DFT results

Ba3NpZr2O9 (P-3m1)
functional: r2SCAN+U
ΔHf: -3.59 eV atom⁻¹

C12H17NO2S4 (P-1, triclinic)
functional: r2SCAN+rVV10
electron occupation of the 2p subshell per carbon atom: 3.0
barycentre of the filled part of the C 2p band referenced to the valence band edge Ev: -5.01 eV
electron occupation of the 1s subshell per hydrogen atom: 0.7
barycentre of the filled part of the H 1s band referenced to the valence band edge Ev: -5.54 eV
electron occupation of the 2p subshell per oxygen atom: 4.8
barycentre of the filled part of the O 2p band referenced to the valence band edge Ev: -3.50 eV